Relaxed structures from a DFT study of interstitial Co at the 90° Shockley partial in Ge (Fd-3m)

They can include metastable forms and reference structures, such as a clean host or a free molecule. Learned potentials proposed many of the starting structures, and made any amorphous part.

The defect in the dipole's cell (CoGe576, charge +1, net moment 2 μB), relaxed in r2SCAN:
577
Lattice="19.6782 -19.7375 0.0104 21.9969 19.7375 -0.0297 0 0 16.0607" pbc="T T T"
Ge 20.506 -16.853 0.017
Ge 22.787 -16.016 0.014
Ge 15.737 -13.558 0.015
Ge 22.696 -13.558 0.01
Ge 18.057 -12.733 0.015
Ge 24.976 -12.692 0.007
Ge 11.008 -10.292 0.017
Ge 18.022 -10.267 0.01
Ge 24.949 -10.249 0.003
Ge 20.345 -9.449 0.007
Ge 20.374 -6.987 0.008
Ge 27.27 -6.989 -0.007
Ge 15.733 -6.159 0.002
Ge 22.699 -6.164 0.003
Ge 29.579 -6.181 0.018
Ge 8.613 -6.142 0.009
Ge 36.324 -3.819 0.005
Ge 8.529 -3.666 -0.002
Ge 15.834 -3.69 0.002
Ge 22.802 -3.703 0.004
Ge 29.624 -3.731 0.022
Ge 3.829 -2.876 0.02
Ge 18.207 -2.88 0.001
Ge 25.133 -2.877 -0.004
Ge 18.52 -0.428 0.009
Ge 1.131 0.418 0.034
Ge 20.853 0.417 -0.01
Ge 35.525 2.839 0.016
Ge 7.672 2.917 -0.005
Ge 21.15 2.869 0.001
Ge 14.357 3.018 0.016
Ge 23.496 3.703 0
Ge 37.834 3.714 -0.002
Ge 16.66 3.761 0.002
Ge 30.647 6.1 0.017
Ge 16.722 6.197 0.005
Ge 23.608 6.164 -0.002
Ge 32.998 6.939 -0.007
Ge 19.027 7.002 -0.003
Ge 25.949 6.977 0.002
Ge 19.05 9.449 0
Ge 25.982 9.446 -0.002
Ge 12.157 9.451 -0.013
Ge 14.46 10.237 0.023
Ge 21.352 10.28 -0.008
Ge 28.315 10.263 0.01
Ge 21.318 12.737 -0.01
Ge 28.29 12.741 -0.005
Ge 16.73 13.488 -0.013
Ge 23.621 13.565 -0.012
Ge 23.524 16.025 -0.014
Ge 18.894 16.832 -0.018
Ge 31.936 -2.94 0.13
Ge 3.496 -0.413 0.083
Ge 7.95 0.449 0.072
Ge 30.605 3.597 0.052
Ge 14.445 12.669 0.072
Ge 13.924 0.64 0.274
Ge 32.514 -0.601 0.788
Ge 11.604 0.648 1.304
Ge 34.82 -0.633 1.784
Ge 11.042 3 1.841
Ge 12.199 -6.082 1.943
Ge 12.234 -3.577 1.875
Ge 24.333 0.408 1.942
Ge 8.716 7.066 1.936
Ge 17.05 -16.851 2.026
Ge 19.344 -16.012 2.026
Ge 19.237 -13.555 2.019
Ge 26.124 -13.527 1.998
Ge 14.507 -12.791 2.021
Ge 21.539 -12.73 2.015
Ge 14.503 -10.294 2.012
Ge 21.504 -10.273 2.011
Ge 28.376 -10.249 1.981
Ge 16.842 -9.462 2.02
Ge 30.689 -9.496 2
Ge 9.839 -9.434 2.027
Ge 23.807 -9.439 2.012
Ge 30.68 -7.076 2.008
Ge 16.875 -6.982 2.022
Ge 23.834 -6.988 2.009
Ge 9.845 -6.924 2.012
Ge 19.221 -6.17 2.017
Ge 26.144 -6.169 2.002
Ge 5.034 -3.687 2.034
Ge 19.326 -3.703 2.02
Ge 26.239 -3.716 2.002
Ge 35.227 -3.026 2.025
Ge 21.675 -2.876 2.009
Ge 28.553 -2.911 2.044
Ge 7.356 -2.825 2.043
Ge 14.679 -2.817 1.987
Ge 21.962 -0.421 1.991
Ge 28.802 -0.449 1.973
Ge 17.491 0.421 2.038
Ge 39.38 0.422 1.997
Ge 4.264 2.887 2.015
Ge 17.718 2.878 2.014
Ge 24.653 2.861 1.995
Ge 34.171 3.539 2.012
Ge 20.039 3.703 2.01
Ge 27.046 3.651 1.996
Ge 6.509 3.769 1.98
Ge 13.271 3.895 1.997
Ge 27.126 6.132 1.999
Ge 34.16 6.061 1.998
Ge 20.146 6.16 2.005
Ge 13.298 6.3 2.01
Ge 29.487 6.927 2.042
Ge 15.609 7.027 2.013
Ge 22.465 6.994 2.004
Ge 29.507 9.431 2.015
Ge 15.615 9.453 2.027
Ge 22.5 9.456 2.003
Ge 17.907 10.271 2.008
Ge 24.821 10.281 2.002
Ge 17.873 12.714 2.011
Ge 24.796 12.748 2
Ge 20.157 13.553 2
Ge 27.116 13.582 2.002
Ge 20.053 16.003 1.991
Ge 22.331 16.847 1.991
Ge 22.025 19.31 2.006
Ge 32.963 -6.273 2.096
Ge 32.958 -3.845 2.148
Ge 15.177 -0.386 2.084
Ge 4.67 0.436 2.089
Ge 31.71 2.771 2.122
Ge 7.084 -0.355 2.197
Ge 31.077 0.373 2.479
Ge 11.74 -0.357 3.607
Ge 11.131 -2.765 3.91
Ge 38.191 -0.438 3.948
Ge 27.657 0.384 3.949
Ge 35.785 0.365 3.866
Ge 9.886 3.853 3.861
Ge 9.872 6.276 3.92
Ge 20.515 -16.849 4.033
Ge 22.793 -16.009 4.032
Ge 15.73 -13.579 4.023
Ge 22.691 -13.558 4.024
Ge 18.051 -12.748 4.024
Ge 24.979 -12.728 4.016
Ge 11.007 -10.298 4.029
Ge 18.023 -10.281 4.022
Ge 24.939 -10.285 4.014
Ge 20.345 -9.46 4.019
Ge 27.231 -9.467 3.997
Ge 13.336 -9.426 4.01
Ge 20.377 -6.998 4.018
Ge 27.233 -7.04 4.008
Ge 13.352 -6.922 3.986
Ge 29.542 -6.306 4.012
Ge 22.697 -6.167 4.016
Ge 8.683 -6.054 4.031
Ge 15.715 -6.13 4.027
Ge 29.57 -3.901 4.029
Ge 22.802 -3.71 4.011
Ge 15.789 -3.649 4.034
Ge 8.671 -3.533 4.023
Ge 3.8 -2.886 4.03
Ge 18.184 -2.864 4.029
Ge 25.125 -2.885 4.006
Ge 3.478 -0.422 4.039
Ge 25.344 -0.428 3.987
Ge 1.153 0.426 4.016
Ge 20.87 0.415 4.034
Ge 28.16 2.816 4.039
Ge 35.493 2.833 3.989
Ge 14.292 2.906 3.98
Ge 21.163 2.869 4.013
Ge 7.621 3.017 4.014
Ge 16.605 3.706 4.016
Ge 23.51 3.699 4.003
Ge 37.815 3.69 3.993
Ge 16.7 6.159 4.018
Ge 23.62 6.167 4.005
Ge 32.998 6.929 4.015
Ge 19.009 6.978 4.011
Ge 25.964 6.983 4.003
Ge 12.159 7.07 4.013
Ge 19.04 9.429 4.01
Ge 12.152 9.489 4.019
Ge 26.002 9.463 4.004
Ge 14.464 10.244 4.035
Ge 21.341 10.268 4.01
Ge 28.339 10.299 4.013
Ge 21.31 12.725 4.008
Ge 28.339 12.795 4.004
Ge 16.722 13.516 4.024
Ge 23.61 13.554 4.005
Ge 23.504 16.011 3.998
Ge 18.908 16.847 4
Ge 36.346 -3.78 4.052
Ge 18.499 -0.412 4.086
Ge 14.034 0.444 4.063
Ge 30.643 6.088 4.084
Ge 14.449 12.668 4.067
Ge 31.794 -2.991 4.174
Ge 30.603 3.583 4.156
Ge 8.05 0.628 4.3
Ge 31.22 -0.648 4.759
Ge 10.359 0.639 5.341
Ge 28.901 -0.646 5.766
Ge 10.921 2.981 5.869
Ge 17.021 -16.862 6.036
Ge 19.323 -16.026 6.038
Ge 19.225 -13.566 6.036
Ge 26.122 -13.511 6.038
Ge 14.555 -12.738 6.03
Ge 21.53 -12.742 6.033
Ge 14.528 -10.26 6.015
Ge 21.492 -10.286 6.03
Ge 28.384 -10.261 5.999
Ge 23.795 -9.46 6.022
Ge 30.683 -9.464 6.035
Ge 9.837 -9.44 6.038
Ge 16.862 -9.446 6.026
Ge 16.892 -6.977 6.023
Ge 23.814 -7.012 6.024
Ge 30.678 -7.044 6.042
Ge 9.844 -6.935 6.034
Ge 19.234 -6.167 6.024
Ge 26.119 -6.208 6.016
Ge 12.193 -6.089 6.01
Ge 26.177 -3.772 6.02
Ge 5.017 -3.709 6.027
Ge 19.343 -3.706 6.023
Ge 12.221 -3.587 5.985
Ge 28.478 -3.025 6.01
Ge 21.69 -2.875 6.021
Ge 35.173 -2.924 6.028
Ge 7.318 -2.822 6.019
Ge 34.894 -0.455 5.971
Ge 21.981 -0.423 6.034
Ge 24.314 0.423 6.015
Ge 39.359 0.413 5.952
Ge 4.271 2.9 6.029
Ge 17.704 2.87 6.027
Ge 24.631 2.876 6.022
Ge 13.231 3.74 5.997
Ge 20.035 3.694 6.017
Ge 27.002 3.69 6.021
Ge 34.315 3.671 6.032
Ge 6.521 3.792 6.043
Ge 34.232 6.147 6.017
Ge 13.266 6.186 6.004
Ge 20.144 6.155 6.017
Ge 27.108 6.16 6.022
Ge 8.732 7.045 5.955
Ge 15.574 6.984 6.023
Ge 22.466 6.983 6.014
Ge 15.596 9.424 6.036
Ge 22.5 9.445 6.014
Ge 29.496 9.458 6.029
Ge 17.897 10.241 6.017
Ge 24.821 10.267 6.013
Ge 17.875 12.682 6.014
Ge 24.792 12.734 6.009
Ge 20.152 13.553 6.012
Ge 27.109 13.563 6.011
Ge 20.065 16.011 6.009
Ge 22.344 16.852 6.008
Ge 22.044 19.319 5.987
Ge 32.976 -6.269 6.08
Ge 32.956 -3.846 6.124
Ge 14.633 -2.815 6.067
Ge 6.805 -0.384 6.129
Ge 4.503 0.433 6.069
Ge 17.318 0.426 6.095
Ge 31.992 2.806 6.141
Ge 29.46 6.971 6.053
Ge 14.893 -0.348 6.202
Ge 32.617 0.393 6.448
Ge 10.228 -0.39 7.62
Ge 10.852 -2.802 7.916
Ge 27.932 0.348 7.857
Ge 36.042 0.382 7.94
Ge 9.889 3.839 7.911
Ge 20.506 -16.854 8.047
Ge 22.787 -16.017 8.045
Ge 15.737 -13.561 8.044
Ge 22.695 -13.559 8.04
Ge 18.056 -12.735 8.045
Ge 24.974 -12.694 8.037
Ge 11.008 -10.291 8.047
Ge 18.022 -10.268 8.04
Ge 24.946 -10.253 8.033
Ge 13.346 -9.451 8.025
Ge 20.344 -9.45 8.038
Ge 27.248 -9.436 8.007
Ge 13.378 -6.963 8.001
Ge 20.374 -6.988 8.038
Ge 27.266 -6.997 8.023
Ge 15.733 -6.159 8.032
Ge 22.698 -6.164 8.033
Ge 29.572 -6.196 8.043
Ge 8.613 -6.142 8.04
Ge 36.333 -3.804 8.001
Ge 8.528 -3.666 8.029
Ge 15.834 -3.689 8.033
Ge 22.802 -3.703 8.035
Ge 18.207 -2.88 8.031
Ge 25.133 -2.877 8.024
Ge 18.519 -0.428 8.039
Ge 25.51 -0.432 7.961
Ge 38.346 -0.437 7.99
Ge 20.852 0.417 8.019
Ge 28.203 2.816 7.986
Ge 35.529 2.822 8.038
Ge 7.672 2.917 8.025
Ge 21.149 2.869 8.03
Ge 14.356 3.018 8.045
Ge 23.494 3.703 8.028
Ge 37.83 3.71 8.028
Ge 16.659 3.761 8.031
Ge 30.648 6.098 8.041
Ge 16.721 6.197 8.031
Ge 23.607 6.164 8.028
Ge 9.864 6.261 7.964
Ge 32.998 6.942 8.02
Ge 12.163 7.033 8.007
Ge 19.027 7 8.026
Ge 25.947 6.978 8.03
Ge 19.051 9.446 8.026
Ge 25.982 9.447 8.027
Ge 12.158 9.454 8.013
Ge 14.46 10.242 8.044
Ge 21.352 10.279 8.021
Ge 28.314 10.265 8.039
Ge 21.32 12.736 8.018
Ge 28.29 12.743 8.026
Ge 16.724 13.499 8.01
Ge 23.623 13.564 8.018
Ge 23.528 16.024 8.016
Ge 18.902 16.833 8.012
Ge 29.608 -3.751 8.055
Ge 3.832 -2.876 8.051
Ge 3.499 -0.413 8.113
Ge 1.135 0.417 8.064
Ge 7.95 0.449 8.103
Ge 30.613 3.597 8.062
Ge 14.44 12.672 8.068
Ge 31.919 -2.989 8.165
Ge 13.924 0.64 8.304
Ge 32.486 -0.652 8.717
Ge 11.604 0.648 9.334
Ge 34.791 -0.64 9.764
Ge 12.234 -3.576 9.905
Ge 11.042 2.999 9.871
Ge 19.236 -13.556 10.049
Ge 26.123 -13.529 10.028
Ge 14.508 -12.789 10.049
Ge 21.538 -12.731 10.045
Ge 14.503 -10.293 10.041
Ge 21.502 -10.274 10.042
Ge 28.374 -10.254 10.01
Ge 30.687 -9.502 10.029
Ge 23.806 -9.441 10.042
Ge 30.679 -7.084 10.032
Ge 23.831 -6.99 10.04
Ge 9.845 -6.924 10.043
Ge 19.221 -6.17 10.047
Ge 26.141 -6.172 10.031
Ge 12.199 -6.081 9.974
Ge 26.231 -3.719 10.033
Ge 35.229 -3.028 10.025
Ge 21.674 -2.875 10.039
Ge 14.679 -2.817 10.017
Ge 21.959 -0.42 10.02
Ge 28.796 -0.45 9.992
Ge 24.328 0.409 9.966
Ge 39.378 0.421 10.015
Ge 4.264 2.886 10.046
Ge 17.717 2.879 10.044
Ge 24.65 2.862 10.023
Ge 34.174 3.543 10.028
Ge 20.039 3.703 10.04
Ge 27.042 3.654 10.013
Ge 6.509 3.767 10.01
Ge 13.271 3.895 10.027
Ge 27.124 6.134 10.025
Ge 34.163 6.063 10.022
Ge 20.145 6.16 10.035
Ge 13.298 6.3 10.038
Ge 15.609 7.026 10.04
Ge 22.464 6.994 10.034
Ge 8.715 7.063 9.966
Ge 29.506 9.434 10.043
Ge 15.616 9.451 10.046
Ge 22.5 9.455 10.033
Ge 17.908 10.268 10.033
Ge 24.821 10.281 10.032
Ge 17.877 12.709 10.024
Ge 24.796 12.748 10.03
Ge 20.159 13.552 10.026
Ge 27.116 13.582 10.033
Ge 20.061 16.002 10.015
Ge 22.337 16.847 10.02
Ge 22.024 19.308 10.033
Ge 17.05 -16.853 10.053
Ge 19.343 -16.013 10.056
Ge 16.842 -9.461 10.05
Ge 9.839 -9.433 10.056
Ge 16.876 -6.982 10.052
Ge 32.971 -6.309 10.109
Ge 32.976 -3.893 10.146
Ge 5.034 -3.687 10.065
Ge 19.326 -3.703 10.051
Ge 28.543 -2.912 10.068
Ge 7.356 -2.826 10.074
Ge 15.177 -0.386 10.115
Ge 4.67 0.435 10.121
Ge 17.491 0.422 10.068
Ge 31.714 2.782 10.132
Ge 29.486 6.93 10.063
Ge 7.085 -0.355 10.228
Ge 31.09 0.377 10.415
Ge 11.74 -0.357 11.638
Ge 35.78 0.364 11.844
Ge 11.131 -2.765 11.94
Ge 9.886 3.851 11.891
Ge 24.978 -12.73 12.046
Ge 24.937 -10.286 12.044
Ge 20.344 -9.46 12.05
Ge 27.23 -9.47 12.026
Ge 13.336 -9.427 12.04
Ge 20.376 -6.999 12.049
Ge 27.229 -7.043 12.036
Ge 13.352 -6.922 12.017
Ge 29.541 -6.31 12.035
Ge 22.695 -6.167 12.046
Ge 36.355 -3.801 12.037
Ge 22.798 -3.711 12.042
Ge 25.12 -2.885 12.036
Ge 25.334 -0.427 12.013
Ge 38.191 -0.44 11.964
Ge 1.15 0.425 12.044
Ge 27.642 0.394 11.96
Ge 35.49 2.833 12.007
Ge 14.293 2.906 12.011
Ge 21.162 2.87 12.044
Ge 7.62 3.015 12.045
Ge 16.605 3.708 12.047
Ge 23.51 3.7 12.032
Ge 37.815 3.69 12.021
Ge 16.699 6.161 12.048
Ge 23.62 6.167 12.036
Ge 9.871 6.274 11.95
Ge 32.999 6.929 12.04
Ge 19.008 6.979 12.042
Ge 25.964 6.983 12.031
Ge 12.159 7.065 12.043
Ge 19.039 9.429 12.039
Ge 12.151 9.484 12.047
Ge 26.001 9.463 12.034
Ge 21.341 10.268 12.041
Ge 28.339 10.298 12.043
Ge 21.309 12.725 12.036
Ge 28.338 12.794 12.036
Ge 16.735 13.5 12.043
Ge 23.61 13.553 12.035
Ge 23.504 16.01 12.03
Ge 18.912 16.844 12.021
Ge 20.514 -16.85 12.063
Ge 22.793 -16.009 12.063
Ge 15.729 -13.579 12.051
Ge 22.69 -13.559 12.054
Ge 18.051 -12.748 12.054
Ge 11.007 -10.298 12.059
Ge 18.022 -10.282 12.052
Ge 8.683 -6.054 12.062
Ge 15.714 -6.13 12.057
Ge 29.543 -3.901 12.067
Ge 15.788 -3.648 12.065
Ge 8.671 -3.533 12.054
Ge 31.78 -3.023 12.123
Ge 3.8 -2.887 12.062
Ge 18.183 -2.864 12.059
Ge 3.476 -0.423 12.069
Ge 18.498 -0.411 12.117
Ge 14.034 0.445 12.094
Ge 20.87 0.415 12.064
Ge 28.145 2.823 12.062
Ge 30.582 3.594 12.15
Ge 30.641 6.098 12.106
Ge 14.469 10.222 12.064
Ge 14.467 12.642 12.072
Ge 8.05 0.627 12.331
Ge 31.126 -0.611 12.715
Ge 10.359 0.638 13.372
Co 32.998 -1.641 13.777
Ge 28.857 -0.632 13.793
Ge 10.921 2.98 13.9
Ge 14.526 -10.262 14.045
Ge 28.38 -10.264 14.029
Ge 26.12 -6.208 14.046
Ge 12.193 -6.09 14.041
Ge 26.172 -3.773 14.05
Ge 12.221 -3.587 14.015
Ge 28.474 -3.018 14.05
Ge 35.247 -2.951 14.042
Ge 35.037 -0.451 14.012
Ge 24.314 0.424 14.046
Ge 39.352 0.413 13.976
Ge 13.231 3.739 14.028
Ge 20.035 3.696 14.049
Ge 34.227 6.146 14.046
Ge 13.266 6.185 14.035
Ge 20.143 6.157 14.049
Ge 8.731 7.041 13.986
Ge 22.466 6.983 14.045
Ge 22.5 9.445 14.045
Ge 17.898 10.238 14.049
Ge 24.821 10.266 14.044
Ge 17.877 12.68 14.044
Ge 24.791 12.733 14.04
Ge 20.153 13.552 14.043
Ge 27.108 13.562 14.042
Ge 20.059 16.01 14.038
Ge 22.339 16.852 14.039
Ge 22.04 19.319 14.016
Ge 17.019 -16.861 14.065
Ge 19.323 -16.027 14.068
Ge 19.225 -13.566 14.066
Ge 26.121 -13.512 14.069
Ge 14.554 -12.742 14.059
Ge 21.53 -12.742 14.063
Ge 21.492 -10.286 14.061
Ge 23.796 -9.46 14.052
Ge 30.681 -9.476 14.066
Ge 9.837 -9.441 14.068
Ge 16.861 -9.447 14.057
Ge 30.656 -7.053 14.073
Ge 16.89 -6.978 14.053
Ge 23.814 -7.012 14.054
Ge 9.844 -6.935 14.065
Ge 32.984 -6.37 14.105
Ge 19.233 -6.168 14.055
Ge 5.016 -3.71 14.059
Ge 19.341 -3.707 14.054
Ge 21.688 -2.875 14.052
Ge 7.318 -2.822 14.05
Ge 14.633 -2.815 14.098
Ge 21.981 -0.423 14.065
Ge 4.501 0.433 14.1
Ge 17.319 0.427 14.126
Ge 4.27 2.9 14.059
Ge 17.704 2.871 14.058
Ge 24.629 2.877 14.052
Ge 31.958 2.86 14.149
Ge 26.999 3.693 14.052
Ge 34.317 3.664 14.056
Ge 6.52 3.791 14.073
Ge 27.107 6.162 14.052
Ge 15.574 6.982 14.057
Ge 29.461 6.968 14.084
Ge 15.597 9.421 14.073
Ge 29.497 9.457 14.06
Ge 32.966 -3.961 14.166
Ge 6.804 -0.385 14.16
Ge 14.893 -0.347 14.233
Ge 32.584 0.493 14.614
Ge 10.228 -0.39 15.651
Ge 10.852 -2.802 15.947
Ge 27.93 0.359 15.906
Ge 9.889 3.839 15.942
Ge 27.252 -9.431 16.038
Ge 13.378 -6.964 16.031
Ge 25.509 -0.432 15.994
Ge 38.359 -0.436 16.026
Ge 36.06 0.403 16.03
Ge 28.197 2.824 16.021
Ge 9.864 6.26 15.995
Ge 12.163 7.031 16.038
Ge 13.346 -9.453 16.056
